DFT results

| Crystal | Case | Theory | Remark | Reacting Ru-S distance at the transition state [angstrom] | Reacting Ru-C distance at the transition state [angstrom] |
|---|---|---|---|---|---|
| Si(100)-(2×1), with one NH2 and one H on each dimer, and every NH2 on the same side of the row | reaction [C4H9S]* + Ru(tmm)(CO)3 → [C4H9S]Ru(tmm)(CO)2* + CO (Ru(tmm)(CO)3 = tricarbonyl(trimethylenemethane)ruthenium) at a full inhibitor layer of butanethiol (bound by BuSH + NH2* → C4H9S* + NH3; 3.4 per nm²), less one molecule per cell,, 1.18 nm² cell | r2SCAN+rVV10 | an unconfirmed saddle | 3.09 | 2.62 |
| clean copper (111) surface | reaction [C4H3S]* + Ru(tmm)(CO)3 → [C4H3S]Ru(tmm)(CO)2* + CO (Ru(tmm)(CO)3 = tricarbonyl(trimethylenemethane)ruthenium) at a full inhibitor layer of thiophene (bound by thiophene → C4H3S* + ½ H2; 4.7 per nm²), less one molecule per cell,, 1.48 nm² cell | r2SCAN+rVV10 | an unconfirmed saddle | 2.93 | 2.82 |
| bare TiN(100) | reaction [C2H5S]* + Ru(tmm)(CO)3 → [C2H5S]Ru(tmm)(CO)2* + CO (Ru(tmm)(CO)3 = tricarbonyl(trimethylenemethane)ruthenium) at a full inhibitor layer of diethyl sulfide (bound by Et2S → C2H5S* + C2H5*; 2.2 per nm²), less one molecule per cell,, 1.78 nm² cell | r2SCAN+rVV10 | a spectator ligand has slipped on or left its metal; an unconfirmed saddle | 2.47 | 2.77 |
| amorphous HfO₂ bearing 6.7 fluorine atoms per square nanometer | reaction [C4H9S]* + Ru(tmm)(CO)3 → [C4H9S]Ru(tmm)(CO)2* + CO (Ru(tmm)(CO)3 = tricarbonyl(trimethylenemethane)ruthenium) at a full inhibitor layer of butanethiol (bound by BuSH + F* → C4H9S* + HF; 4.2 per nm²), less one molecule per cell,, 1.19 nm² cell | r2SCAN+rVV10 | an unconfirmed saddle; one patch of a glass that a learned potential made; the slab has a lower form | 3.15 | 2.78 |
| non-crystalline Si₃N₄ with 4.3 surface NH₂ and 4.3 surface NH per square nanometer | reaction [C2H5S2]* + Ru(tmm)(CO)3 → [C2H5S2]Ru(tmm)(CO)2* + CO (Ru(tmm)(CO)3 = tricarbonyl(trimethylenemethane)ruthenium) at a full inhibitor layer of 1,2-ethanedithiol (bound by ethanedithiol + NH2* → C2H5S2* + NH3; 3.4 per nm²), 1.16 nm² cell | r2SCAN+rVV10 | an unconfirmed saddle; one patch of a glass that a learned potential made; the reference layer relaxed to a lower form; the slab has a lower form | 3.08 | 2.70 |